Calculated properties

According to DFT (PBEsol), Cu2InAlO4 in P-6m2, #187 (+1% strain applied along the [0001] axis) has an avg. transverse strain εT of -0.376 %.

At the r2SCAN meta-GGA level, LiAgCl2 in R-3m, #166 (-1% strain applied along the [0001] axis) shows an avg. transverse strain εT of 0.409 %.

At the DFT (PBE) level, Nb3Mo3PtAl in R3, #146 (+2% strain applied along the [0001] axis) shows an avg. transverse strain εT of -0.696 %.

At the rev-vdW-DF2 level, BN in P-6m2, #187 (-3% strain applied along the [11-20] axis) shows an avg. transverse strain εT of 0.292 %.

According to DFT (PBE), ordered ZnS0.5Se0.5 in P-4m2, #115 (-1.2% strain applied along the [001] axis) has an avg. transverse strain εT of 0.443 %.

At the DFT (PBEsol) level, SnGe3 in R3m (+2% uniaxial strain along [0001]) shows an avg. transverse strain εT of -0.366 %.

According to DFT (PBEsol), Li2TaNbO6 in R-3, #148 (-1.5% strain applied along the [11-20] axis) has an avg. transverse strain εT of 0.333 %.

At the DFT (PBEsol) level, Mn3NiN in P4/mmm, #123 (+0.5% strain applied along the [110] axis) (remark: doubtful) shows an avg. transverse strain εT of -0.172 %.

According to DFT (PBEsol), L10 NiFe (+2% strain applied along the [001] axis) has an avg. transverse strain εT of -0.749 %.

According to DFT (PBE), GdCuSn in P63mc, #186 (+1% strain applied along the [1-100] axis) has an avg. transverse strain εT of -0.277 %.

At the DFT (PBE) level, VO in R-3m, #166 (+0.5% strain applied along the [0001] axis) shows an avg. transverse strain εT of -0.096 %.

At the DFT (PBE) level, CsAgF3 perovskite (+1.5% strain applied along the [110] axis) shows an avg. transverse strain εT of -0.897 %.

At the DFT (PBE) level, TaMoC2 in P4/mmm, #123 (+1% strain applied along the [110] axis) shows an avg. transverse strain εT of -0.170 %.

At the DFT (PBE) level, TiWCP in P-6m2 (+1% uniaxial strain along [0001]) shows an avg. transverse strain εT of -0.359 %.

At the DFT (PBE) level, RuRhCo8 in P3m1, #156 (-1% strain applied along the [11-20] axis) shows an avg. transverse strain εT of 0.281 %.

At the DFT (PBEsol) level, T′-phase La2CuO4 (+2.4% strain applied along the [110] axis) (remark: doubtful) shows an avg. transverse strain εT of -0.575 %.